Computed values

Formula; Symmetry; Case; Functional; Au magnetic moment in the lowest-energy configuration [μB]; Defect relaxation volume in the ground state [Å³]; Minimum Au-Si distance in the ground state [Å]; Minimum Au-Ru distance in the ground state [Å]
cubic RuSi (ruthenium monosilicide); Pm-3m; Au_i migration; r²SCAN; 0; 30.3; 2.60; 2.68